Computed values

We ran r²SCAN+D3(BJ) on 1T-NbTe2 and found that its electronic DOS in a window of about ±0.4 eV centered on the Fermi energy is 0.577 states/eV per atom.
When the (101) surface plane of NbRh (space group P4/mmm) (4.6 Å thin film) is calculated with LDA (remark: doubtful: the cells may differ in a second way, such as a distortion that only some of them made, so their differences needn't come from the stated change), the electronic DOS in a window of about ±0.2 eV centered on the Fermi energy is 1.291 states/eV per atom.
When the (110) surface plane of Nb3Ir4Zn (space group P4/mmm) (10.1 Å thin film) is calculated with HSE06, the calculated energy gap is 0.00 eV.
We ran r2SCAN on a neutral Pd vacancy in BaPdGe2 (space group R-3m) (52-atom cell, from the pure elements) and found that its formation energy E_f is 1.86 eV.
We ran PET-OMAD-S (machine-learned potential) on BaYAg2 (space group P4/mmm) and found that its compression modulus is 41 GPa.
We ran r2SCAN on Co2PtNi2 (space group R-3m) and found that its magnetic moment per atom is 1.13 μB per atom.
When a substitutional selenium impurity at the chlorine site (Se_{Cl}) in Na3CrCl6 (space group P-31c) (on 1 of 24 sublattice sites) is calculated with r²SCAN+rVV10 (remark: doubtful), the total magnetic moment per cell is 11 μ_B and the highest spin moment of any atom is 2.832 μ_B.
We ran r2SCAN on Ti3MoRh2 (space group P-3m1) and found that its electronic DOS in a window of about ±0.4 eV centered on the Fermi energy is 0.505 states/eV per atom.
When a substitutional iodine impurity at the selenium site (I_{Se}) in MgAgSe2O6 (space group C2/m) (on 1 of 6 sublattice sites) is calculated with AM05 (remark: doubtful: it includes the strain energy of another functional's geometry), the ΔE_sub is 1.58 eV.
When the neutral aluminum self-interstitial (Al_{i}) in LuAuAl (space group P31m) (simulation box of 27 atoms) is calculated with HSE12s, the electronic DOS in a window of about ±0.4 eV centered on the Fermi energy is 0.271 states/eV per atom.
When a sheet of Nb2RhS6 is calculated with mBEEF, the electronic DOS in a window of about ±0.4 eV centered on the Fermi energy is 0.252 states/eV per atom.
When MgZn2SSe2 (space group Cm) is calculated with PBEsol (remark: doubtful: it relaxed to a cell whose proportions differ from the given one's by over 8%), the calculated largest gap near E_F is 1.736 eV and the calculated energy separation between the highest filled and lowest empty states is 1.736 eV.